Simulation summary

Within rev-vdW-DF2, the reaction Ru(C2H5)Cp(CO)2* → RuCp(CO)2* + C2H5* on Ru(0001) precovered with 7.5 CO per nm² (slab cell with a surface area of 1.59 nm²) (remark: this method missed its lab check on clean surfaces' barriers) is found to have a forward activation barrier from the adsorbed reactant of 0.50 eV, an E_a,app (from the gas-phase reactant) of -2.00 eV and a ΔΔE_TS (covered − clean, each vs. gas phase) of 0.38 eV.

Within r2SCAN+rVV10//rev-vdW-DF2, the elementary step SiF3N(CH3)2* → N(CH3)2* + SiF3* over (Ni,Si)-terminated NiSi(010) indexed with b < a < c (remark: the same calculation in rev-vdW-DF2 missed its lab check) is found to have a forward activation barrier from the adsorbed reactant of 0.21 eV and an E_a,app (from the gas-phase reactant) of -0.59 eV.

the dissociation of adsorbed Mo(CO)6 into adsorbed Mo(CO)5 and CO on the Si-terminated Mo5Si3(110) surface was studied in rev-vdW-DF2 (remark: this method missed its lab check), where its forward activation barrier from the adsorbed reactant equals 0.57 eV and its E_a,app (from the gas-phase reactant) equals 0.21 eV.

the reaction Ni(acac)2* → Ni(CH3C(O)CC(CH3)O)(acac)* + H* on Al/Ni-terminated NiAl(110) precovered with 3.0 C2H5 per nm² (1.64 nm² cell, acac: acetylacetonate) was studied in rev-vdW-DF2 (remark: this method missed its lab check on clean surfaces' barriers), where its forward activation barrier from the adsorbed reactant equals 1.92 eV and its ΔΔE_TS (covered − clean, each vs. gas phase) equals 0.02 eV.

the reaction W(cyclo[CCHCHCHCHCH])* → W* + cyclo[CCHCHCHCHCH]* on W(110) was studied in optB88-vdW//rev-vdW-DF2 (remark: the same calculation in rev-vdW-DF2 missed its lab check; an adsorbate's ring lies on the surface, and has nearly left its metal), where its forward activation barrier from the adsorbed reactant equals 0.72 eV.

SiH3Cl(a) → SiH2Cl(a) + H(a) on Si-terminated NbSi2(10-12) predosed to a coverage of 6.5 Br atoms/nm² (slab cell with a surface area of 1.53 nm²) was studied in RPBE//rev-vdW-DF2 (remark: the surface itself rearranges; the layer rearranges into a higher form than its reference, and a lower one may exist; getting through the layer probably has a higher barrier; the reactant is unbound in this method, so this means little), where its forward activation barrier from the adsorbed reactant equals 1.37 eV.

the dissociation of adsorbed SiH3SiH2 into adsorbed SiH3 and SiH2 on Si-terminated Mo3Si(110) with 4.4 preadsorbed Cl atoms per nm² (slab cell with a surface area of 1.35 nm²) was studied in RPBE//rev-vdW-DF2 (remark: the layer rearranges into a higher form than its reference, and a lower one may exist; an adsorbate has partly split; an adsorbed state may be short-lived), where its forward activation barrier from the adsorbed reactant equals 0.34 eV.

the elementary step HCHO* → HCO* + H* on the Al/Cu-terminated η2-CuAl(001) surface, with cell axes ordered b < c < a was studied in RPBE//rev-vdW-DF2, where its forward activation barrier from the adsorbed reactant equals 0.88 eV and its E_a,app (from the gas-phase reactant) equals -0.71 eV.

the reaction CH2C(O)CHC* → CH2CCHC* + O* on Al-terminated Ni2Al3(10-11) was studied in r2SCAN+rVV10//rev-vdW-DF2 (remark: the same calculation in rev-vdW-DF2 missed its lab check), where its forward activation barrier from the adsorbed reactant equals 1.47 eV.

the decomposition of surface-bound AlH3 to surface-bound AlH2 and hydrogen adatom on Pt(111) was studied in rev-vdW-DF2 (remark: this method missed its lab check), where its forward activation barrier from the adsorbed reactant equals 0.02 eV and its E_a,app (from the gas-phase reactant) equals -3.52 eV.

SiBrCl3(ads) → SiBrCl2(ads) + Cl(ads) on clean Si-terminated ZrSi2(021), axes c < a < b was studied in r2SCAN+rVV10//rev-vdW-DF2 (remark: the same calculation in rev-vdW-DF2 missed its lab check; DFT didn't follow the whole path), where its forward activation barrier from the adsorbed reactant equals 0.29 eV and its E_a,app (from the gas-phase reactant) equals -0.12 eV.

Within RPBE//rev-vdW-DF2, the reaction Rh(cod)(Cp)* → Rh(Cp)* + cod* on Rh(111) precovered with 10.2 H per nm² (1.57 nm² cell, cod: 1,5-cyclooctadiene) (remark: DFT didn't follow the whole path; the reactant is unbound in this method, so this means little) is found to have a forward activation barrier from the adsorbed reactant of 1.97 eV.